hexagonal TiPdSi (#189) | r²SCAN+rVV10 | D(E) averaged from about 0.4 eV below to about 0.4 eV above EF: 0.569 states/eV per atom
monoclinic FeCo6Al5 (#12), Al-site Cd (site 3 of 3), 1 out of 15 | hybrid DFT (HSE06) | D(E) averaged from about 0.4 eV below to about 0.4 eV above EF: 0.380 states/eV per atom | near-EF spin polarization: -20.18 % | net spin magnetic moment per cell: 24.65 μB | largest atomic spin magnetic moment: 3.261 μB
hexagonal Ti3ZnN (#194) | HSE12s | D(E) averaged from about 0.4 eV below to about 0.4 eV above EF: 0.306 states/eV per atom
rhombohedral Co2AuSi4 (#166), Si-site Ga (10-fold site), 1 out of 16 | DFT (PBEsol) | D(E) averaged from about 0.4 eV below to about 0.4 eV above EF: 0.392 states/eV per atom
monoclinic Pt3PdCoNiSi6 (#6) | HISS | D(E) averaged from about 0.4 eV below to about 0.4 eV above EF: 0.099 states/eV per atom
Y3ZnGa2 (P-3m1), neutral Y vacancy (next to 5 Ga and 3 Zn), 36-atom cell | HSE12s | D(E) averaged from about 0.4 eV below to about 0.4 eV above EF: 0.509 states/eV per atom
orthorhombic VMnIrNi (#47) | r²SCAN+rVV10 (remark: doubtful) | D(E) averaged from about 0.4 eV below to about 0.4 eV above EF: 0.775 states/eV per atom | near-EF spin polarization: -31.74 % | largest atomic spin magnetic moment: 3.358 μB
tetragonal TiVO4 (#109) | DFT (LDA) | D(E) averaged from about 0.4 eV below to about 0.4 eV above EF: 0.377 states/eV per atom | near-EF spin polarization: 56.95 % | largest atomic spin magnetic moment: 0.910 μB